DFT results

Crystal, Symmetry, System, Method, Remark, Result
Br2CsTl, No. 166, "neutral antisite Cs on the Tl sublattice (CsTl), 28-atom cell, chemical potentials of the pure elements", DFT-HSE06, doubtful: it includes the strain energy of another functional's geometry, defect formation enthalpy ΔH_f -1.90 eV
LiNbO3-type LiO3U, -, "Hg incorporated on the Li sublattice (HgLi), 1 out of 8", DFT-HSE06, -, calculated ε(lowest unoccupied) − ε(highest occupied) 1.184 eV; total spin moment m_s of the cell 7 μ_B; largest on-site spin moment 1.075 μ_B
Cd2S2SeZn, No. 8, "neutral Se vacancy (VSe) (site 2 of 2), 24-atom cell, chemical potentials of the pure elements", rev-vdW-DF2, doubtful: it includes the strain energy of another functional's geometry, defect formation enthalpy ΔH_f 2.05 eV
CuNi2Ru, No. 123, "(110) surface plane, slab thickness = 7.3 Å", DFT-r2SCAN, -, calculated bandgap energy 0.00 eV
Zr2InAl, I-4m2, -, DFT-r2SCAN, -, formation enthalpy -0.40 eV per atom
TaRh2Al, I4/mmm, "(100) surface, 10.1 Å film", SevenNet-l3i5 (machine-learned potential), -, surface energy 1.93 J/m2
Ag2BiIn3, No. 42, -, DFT-r2SCAN, -, density of states within about 0.2 eV of the Fermi energy 0.415 states/eV per atom
sodalite-type Al6Ca4O13, -, "Sb incorporated on the Ca sublattice (SbCa), 1 out of 8", DFT-HSE06, -, total spin moment m_s of the cell 1 μ_B
IrPt, No. 129, "(100) surface plane, slab thickness = 5.5 Å", DFT-HSE06, -, WF 5.69 eV
BaI4, No. 2, -, DFT-r2SCAN, -, V/N 48.1 Å^3/atom
As2GaNi7, No. 139, "(100) surface plane, slab thickness = 5.4 Å", DFT-HSE06, "doubtful: the cells may differ in a second way, such as a distortion that only some of them made, so their differences needn't come from the stated change", WF 4.49 eV
Pt3Ag4, R3, -, r2SCAN-L, -, density of states within about 0.4 eV of the Fermi energy 0.622 states/eV per atom
SSb2Te2, No. 10, "sheet, 3 layers thick", rVV10, -, E_vac − E_VBM 5.07 eV
AgAl3Ti2, No. 156, "(11-20) surface plane, slab thickness = 8.7 Å", HSE12s, -, WF 3.73 eV
Cu4Si3Sr2Zn, No. 21, "Ga incorporated on the Si sublattice (GaSi) (4-fold site), 1 out of 9", PET-OMat-S (machine-learned potential), -, substitutional energy 0.01 eV
Cd5S3Se3Zn, No. 146, "neutral Cd vacancy (VCd) (site 1 of 3), simulation box of 24 atoms", DFT-r2SCAN, -, average outward relaxation of the first-neighbor shell around the defect -0.190 Å; largest atomic shift in the host crystal 0.346 Å